DFT results

[RPBE on rescaled rev-vdW-DF2 geometries] substitutional Ru at a lattice site 0.7 Å below the stepped Mo(321) surface (remark: the same calculation in rev-vdW-DF2 missed its lab check on pure metals): substitutional formation energy E_form (Ru supplied by solid ruthenium, Mo removed to solid molybdenum) = 0.00 eV, seg. energy (ref. like site at depth 4.0 Å, negative favors this site) = -0.51 eV
[rev-vdW-DF2] single W atom on freestanding 1H-NbS₂ monolayer with one S vacancy in the top S layer, at the transition state for passing through: h above the central plane of the sheet = -0.89 Å, W Bader charge = 1.02 e, Hirshfeld spin population of W, N↑ − N↓ = 0.00 μ_B, M_tot = 0 μ_B, minimum W–S distance = 2.29 Å, minimum W–Nb distance = 2.68 Å
[r2SCAN-D4//ωB97X-D3(BJ)] gas-phase ion-pair dissociation e⁻ + RuO₂H₂ → RuO₂H⁺ (rearranged) + H⁻ + e⁻ (remark: not checked against measurements): thermochemical threshold at 0 K = 11.45 eV
[PBEsol] Ca-doped, O-deficient tetragonal ZrO₂ (P42/nmc) with Ca on 3.12% of cation sites and compensating vacancies on 1.56% of O sites, clamped to the polar phase's (111) plane at +1% biaxial strain, in its own lowest orientation, one quasi-random Zr31CaO63 cell (remark: the same calculation in r2SCAN+rVV10 missed its lab check): energy relative to the polar orthorhombic Pca2_1 film = 15.4 meV per formula unit
[PBEsol] wurtzite AlN alloyed with Sc at 41.7% of the cation sites, (0001) film at -3% biaxial strain, one quasi-random Al28Sc20N48 cell, single domain (remark: not checked against measurements): elastic tensor component C11 = 300 GPa, elastic tensor component C12 = 159 GPa, elastic tensor component C13 = 139 GPa, elastic tensor component C33 = 233 GPa, elastic tensor component C44 = 73 GPa
[PBE0-D3(BJ)//ωB97X-D3(BJ)] reaction Ge(SH)(g) + e⁻ → Ge⁺(g) + SH(g) + 2e⁻ (remark: not checked against measurements): thermochemical threshold at 0 K = 11.21 eV
[HISS] hydrogen interstitial (H_i) in low-density amorphous InGaZnO₄, density 5.53 g/cc (remark: a learned potential made the glass; not checked against measurements): SD over sites of the lowest one-hop proton transfer barrier to another O, charge state +1 = 0.31 eV
[r2SCAN-D4//ωB97X-D3(BJ)] ZrF⁺ + Cl + 2e⁻ channel in electron ionization of gaseous ZrFCl (remark: not checked against measurements): thermochemical threshold at 0 K = 12.00 eV